First-principles data

formula; space group; functional; remark; result
Bi₂Pd₄Zr₃Sb₂; I4̄2m; r2SCAN+SOC; The undoped crystal's own electrons and holes change the coefficient by 10 μV/K or more up to 10¹⁸ per cm³ at 600 K and up to 10¹⁹ at 900 K, and the second set's often at heavier doping and lower temperature too. Those values, of which some even have their sign reversed, hang on the gap, and on giving electrons and holes the same relaxation time. HSE06 gives these bands a gap of 0.78 eV; "ratio of a-axis electrical conductivity to relaxation time at 600 K without doping 0.011 ×10¹⁸ per Ω m s; ratio of a-axis electrical conductivity to relaxation time at 900 K without doping 0.20 ×10¹⁸ per Ω m s; σ_cc/τ at zero doping and T = 600 K 0.015 ×10¹⁸ per Ω m s; σ_cc/τ at zero doping and T = 900 K 0.26 ×10¹⁸ per Ω m s"
ordered InAs₀.₇₅P₀.₂₅; P4̄3m; r2SCAN+SOC; The undoped crystal's own electrons and holes change the coefficient by 10 μV/K or more up to 10¹⁸ per cm³ at 600 K and up to 10¹⁹ at 900 K, and the second set's often at heavier doping and lower temperature too. Those values, of which some even have their sign reversed, hang on the gap, and on giving electrons and holes the same relaxation time. r2SCAN usually makes a gap too narrow. HSE06 gives these bands a gap of 0.57 eV; "undoped electrical conductivity over relaxation time at room temperature 0.0048 ×10¹⁸ per Ω m s; undoped electrical conductivity over relaxation time at 600 K 0.18 ×10¹⁸ per Ω m s; undoped electrical conductivity over relaxation time at 900 K 0.71 ×10¹⁸ per Ω m s"
PbZnBa; P6₃/mmc; r2SCAN+SOC; The undoped crystal's own electrons and holes change the coefficient by 10 μV/K or more up to 10²⁰ per cm³ at 300 K, up to 10²⁰ at 600 K and up to 10²¹ at 900 K, and the second set's often at heavier doping and lower temperature too. Those values, of which some even have their sign reversed, hang on the overlap, and on giving electrons and holes the same relaxation time. r2SCAN can close a real gap. HSE06 gives these bands no gap; "ratio of a-axis electrical conductivity to relaxation time at room temperature without doping 34 ×10¹⁸ per Ω m s; ratio of a-axis electrical conductivity to relaxation time at 600 K without doping 36 ×10¹⁸ per Ω m s; ratio of a-axis electrical conductivity to relaxation time at 900 K without doping 41 ×10¹⁸ per Ω m s; σ_cc/τ at zero doping and T = 300 K 14 ×10¹⁸ per Ω m s; σ_cc/τ at zero doping and T = 600 K 15 ×10¹⁸ per Ω m s; σ_cc/τ at zero doping and T = 900 K 16 ×10¹⁸ per Ω m s"
β-Cu₂BaS₂; -; r2SCAN+SOC; The undoped crystal's own electrons and holes change the coefficient by 10 μV/K or more up to 10¹⁸ per cm³ at 600 K and up to 10¹⁹ at 900 K, and the second set's often at heavier doping and lower temperature too. Those values, of which some even have their sign reversed, hang on the gap, and on giving electrons and holes the same relaxation time. r2SCAN usually makes a gap too narrow. HSE06 gives these bands a gap of 1.45 eV; "undoped electrical conductivity over relaxation time at 600 K 0.010 ×10¹⁸ per Ω m s; undoped electrical conductivity over relaxation time at 900 K 0.19 ×10¹⁸ per Ω m s"